We ran r2SCAN on a Fe interstitial defect in hexagonal MoC (space group P-6m2, hexagonal) (remark: not checked against measurements) and found that its solution energy of Fe relative to bulk Fe is 5.93 eV.
We ran optB86b-vdW on r2SCAN geometries on Ir on Nb's site in NbSi2 (space group P6222) (remark: not checked against measurements) and found that its dissolution energy of Ir with elemental bulk Ir and Nb as reference states is 1.22 eV.
We ran r2SCAN on an Ir dopant on a Pt site in cubic PtAl2 (space group Fm-3m, cubic) (remark: not checked against measurements) and found that its dissolution energy of Ir with elemental bulk Ir and Pt as reference states is 0.58 eV.
When an Au interstitial defect in orthorhombic TiSi (space group Pnma, orthorhombic) is calculated with PBEsol on r2SCAN geometries (remark: not checked against measurements; it pushes an atom of Si off its site), the solution energy of Au relative to bulk Au is 4.17 eV.
When F bound to the N vacancy in hexagonal NbN (space group P-6m2, hexagonal) (F with 6 Nb and 8 N neighbors, including N vacancy formation, chemical potentials from gaseous F2 for F and the pure element for N) is calculated with r2SCAN (remark: not checked against measurements), the heat of solution without zero-point correction is 1.21 eV and the heat of solution with zero-point correction is 1.24 eV.
We ran DD-PBE0 on r2SCAN geometries on interstitial Ni in amorphous Zn2SiO4 (+3 charge state, Fermi level at the middle of the gap, averaged over supercells using the most stable site in each) (remark: not checked against measurements; a learned potential made the glass) and found that its solution energy relative to a free Ni atom is -3.17 eV.
We ran r2SCAN+rVV10 on rescaled r2SCAN geometries on O trapped at a vacancy of Al in V2AlC (space group P63/mmc) (O next to 2 Al and 2 V, including the vacancy's formation, O taken from O2 gas, removed Al referred to the pure element) (remark: not checked against measurements) and found that its heat of solution without zero-point correction is -0.72 eV and its ΔE_sol (with r2SCAN ZPE correction) is -0.69 eV.
When a Ru dopant on a N site in tetragonal Ta4N5 (space group I4/m, tetragonal) (lowest-energy inequivalent site) is calculated with r2SCAN (remark: not checked against measurements), the solution energy of Ru relative to bulk Ru and N2 is 4.07 eV.
We ran PBEsol on r2SCAN geometries on interstitial K in amorphous Mo2C (initially placed in the largest voids and relaxed, averaged over sites) (remark: not checked against measurements; a learned potential made the glass) and found that its solution energy relative to bulk K is 4.40 eV.
We ran HSE06 on r2SCAN geometries on an extra Ir atom in amorphous HfAl2O5 (charge 0, mean over cells' lowest sites) (remark: not checked against measurements; a learned potential made the glass; the glass settled further in some cells) and found that its solution energy relative to a free Ir atom is -2.58 eV.
We ran RPBE on r2SCAN geometries on a Bi dopant on an Al site in tetragonal CuAl2 (space group I4/mcm, tetragonal) (remark: not checked against measurements) and found that its dissolution energy of Bi with elemental bulk Bi and Al as reference states is 1.32 eV.
We ran optB86b-vdW on r2SCAN geometries on a Zn dopant on a Ni site in orthorhombic Ni2Si (space group Pnma, orthorhombic) (lowest-energy inequivalent site, rich limits bounded by the elemental phases or spontaneous vacancy formation, competing compounds not considered) (remark: not checked against measurements) and found that its dissolution energy of Zn from bulk Zn (Ni-rich) is 1.26 eV and its dissolution energy of Zn from bulk Zn (Si-rich) is 0.45 eV.
When interstitial Sb in amorphous Ru50Zr50 (initially placed in the largest voids and relaxed, averaged over sites) is calculated with PBEsol on r2SCAN geometries (remark: not checked against measurements; a learned potential made the glass), the solution energy relative to bulk Sb is -0.41 eV and the E_sol(TS) of the lowest-barrier hop, ref. bulk Sb is 0.82 eV.
We ran optB86b-vdW on r2SCAN geometries on an Y dopant on an Al site in hexagonal Ti2AlN (space group P63/mmc, hexagonal) (remark: not checked against measurements) and found that its dissolution energy of Y with elemental bulk Y and Al as reference states is 2.03 eV.
We ran r2SCAN on interstitial Bi in amorphous La2O3 (+3 charge state, Fermi level at the middle of the gap, averaged over supercells using the most stable site in each) (remark: not checked against measurements; a learned potential made the glass; the glass settled further in some cells) and found that its solution energy relative to bulk Bi is 0.59 eV and its solution energy relative to a free Bi atom is -1.69 eV.
We ran optB86b-vdW on r2SCAN geometries on a Mo dopant on a Si site in cubic Ni3Si (space group Pm-3m, cubic) (remark: not checked against measurements) and found that its dissolution energy of Mo with elemental bulk Mo and Si as reference states is 1.80 eV.